Computed values

AgPoBr4 (Cccm, No. 66); r2SCAN+rVV10; formation enthalpy -0.4 eV per atom
TlLaMgBr6 (P-31c); r2SCAN+rVV10; formation enthalpy -1.7 eV per atom
Sr2NpN3 (Cmc21, No. 36); r2SCAN; formation enthalpy -1.2 eV per atom
Ba2Sr3In4 (P-3m1, No. 164); r2SCAN; formation enthalpy -0.5 eV per atom